Simulation summary

GaBP2 in #156
functional: r2SCAN
heat of formation: -0.22 eV atom⁻¹

WNbTa2Si8 in #10
functional: rMS-RPBEl
density of states within about 0.4 eV of the Fermi energy: 0.259 states/eV per atom

InAs in P42/mnm, (001) surface, 10.8 Å film
functional: WC
remark: doubtful: it includes the strain energy of another functional's geometry
γ_surf: 0.50 J/m^2
measured: InAs (F-43m): surface energy = 0.43 J/m² (single crystal, (110) face, indentation)

Cu8Ag4O15F in #1
functional: r²SCAN+rVV10
density of states within about 0.4 eV of the Fermi energy: 0.415 states/eV per atom

(111)-oriented CmO2 surface in #225, slab thickness = 9.3 Å
functional: HSE06
remark: doubtful
density of states within about 0.2 eV of the Fermi energy: 0.187 states/eV per atom
degree of spin polarisation around EF: 100 %

Ca5Bi3O in Fmmm, As substituting for Bi (9-fold site), 1 in 12
functional: PBEsol
cell length a: 11.73 Å
lattice constant b: 11.63 Å
unit-cell parameter c: 14.39 Å
doped-site bond distance d_avg, averaged over the 9 nearest neighbours: 3.188 Å
change in cell volume per atom: -1.555 %

Ni3Ge2 in #166
functional: LDA
remark: doubtful: it includes the strain energy of another functional's geometry
heat of formation: -0.30 eV atom⁻¹

(100)-oriented Al2CaTe4 surface in #125, slab thickness = 8.0 Å
functional: HSE06
ionization energy: 6.25 eV

(11-20)-oriented Au2CaBaAs2 surface in #164, slab thickness = 6.7 Å
functional: MACE-MPA-0 (machine-learned potential)
γ_surf: 0.68 J/m^2

SnIn3Ag4Au2 in #38
functional: LDA
density of states within about 0.4 eV of the Fermi energy: 0.300 states/eV per atom

Al3Ga5As2Sb6 in #6
functional: HSE06
calculated maximum bandgap in the neighbourhood of the Fermi energy: 0.582 eV
calculated HOMO-LUMO energy gap ΔEHL: 0.582 eV

AuCs4HCl2 in #10, chlorine-site bromine (site 1 of 2), 1 of 8 replaced
functional: SevenNet-l3i5+D3(BJ) (machine-learned potential)
ΔE_sub: 0.17 eV